DFT results

rhombohedral TiBi2FeO6 (No. 148), (0001) plane strained biaxially by +1.5% / DFT (PBEsol) / atomic volume 12 Å³/atom
VS2 (P-3m1), on the lattice of SeS2 / PBEsol+DMFT / largest paramagnetic-state d-shell local moment at long times 1.005 μ_B / largest unscreened (instantaneous) d-shell local moment 1.927 μ_B / quasi-particle mass in units of the bare band mass 1.960
tetragonal Rb2IrCl2Br4 (No. 139) / MS-PBEl / magnetization M 0.1 μB per atom
Na2Se5 (C2/m) / r2SCAN meta-GGA / atomic volume 25 Å³/atom
Co4Fe3Pd (P-6m2) / DFT (PBEsol) / magnetization M 1.8 μB per atom
α-TeO2 (P41212), -1% uniaxial strain along [001] / SevenNet-0 (machine-learned potential) / E_strain 0.254 meV atom⁻¹ / uniaxial stress (+ tensile, − compressive) -0.527 GPa
monoclinic SbAs5S3Se6 (No. 8), uniaxial [100] strain of +3%, laterally clamped / rev-vdW-DF2 / calculated energy band gap 0.2 eV
C6H10Cl4N4Pt (P-1), at 1 GPa / HISS / me* 2.37 m0
orthorhombic Zr3Bi2As (No. 63) / DFT-LDA (remark: doubtful: it includes the strain energy of another functional's geometry) / formation enthalpy -0.7 eV/atom
tetragonal Fr2PdF5 (No. 123), (001) plane strained biaxially by +0.5% / PET-MAD-S 1.6 (machine-learned potential) / E_strain 0.152 meV atom⁻¹ / direction-averaged in-plane stress σip (positive for tension) 0.227 GPa
tetragonal SrAg2S2 (No. 141) / DFT (PBEsol) / hole eff. mass (directional harmonic avg.) 0.407 m0
Ag3Te6BrCl2 (P1), at 6 GPa / HSE03 (remark: doubtful: the average over energy may be far from the value at the Fermi level itself, and can even change the other way) / density of electronic states g(E) within roughly 0.4 eV on either side of the Fermi level 0.171 states/eV per atom
tetragonal Cu9Cd2Ge (No. 123) / r2SCAN meta-GGA / density of electronic states g(E) within roughly 0.4 eV on either side of the Fermi level 0.257 states/eV per atom
Mn3CoNi12 (P4/mmm) / MEAM (force field) / arithmetic mean of the Voigt and Reuss shear moduli 76.34 GPa / E_VRH 200.7 GPa / single-crystal elastic constant C11 247.1 GPa / single-crystal elastic constant C12 146.8 GPa / single-crystal elastic constant C13 147.0 GPa / single-crystal elastic constant C33 246.8 GPa
2H-GeC / r2SCAN meta-GGA / density ρ 5.893 g cm⁻³ / mean nearest-neighbor separation 1.976 Å / unit-cell parameter a 3.222 Å / cell parameter along the c axis 5.305 Å / minimum distance from Ge to any other atom 1.976 Å
trigonal Cd2Zn4S5Te (No. 143), (0001) plane strained biaxially by -3% / PET-OMat-S (machine-learned potential) / E_strain 15.76 meV atom⁻¹ / direction-averaged in-plane stress σip (positive for tension) -3.701 GPa
monoclinic Pb4Zn2N2AsP (No. 6) / MACE-MPA-0+D3(BJ) (machine-learned potential) (remark: doubtful: it relaxed to a cell whose proportions differ from the given one's by over 8%) / formation enthalpy 0.2 eV/atom
trigonal TaTi5C4 (No. 156) / DFT (PBEsol) / atomic volume 12 Å³/atom
hexagonal OsO2F4 (No. 169) / PET-OMAD-S+D3(BJ) (machine-learned potential) (remark: without LO-TO splitting) / ω_max(Γ) 1008 cm^-1
HgBiAsSe (R3m) / MN15 / calculated Eg (direct) 1.773 eV
tetragonal Sr2InBi5 (No. 139), initial symmetry I4/mmm / BLYP / density of electronic states g(E) within roughly 0.2 eV on either side of the Fermi level 0.613 states/eV per atom
MoS3 (Pnma) / M06-2X / calculated Eg (direct) 3.938 eV
tetragonal Zn4GeTeSe4 (No. 87) / r2SCAN meta-GGA / atomic volume 20 Å³/atom
rhombohedral Ga5P2BiSb2 (No. 160) / SevenNet-0 (machine-learned potential) / formation enthalpy -0.2 eV/atom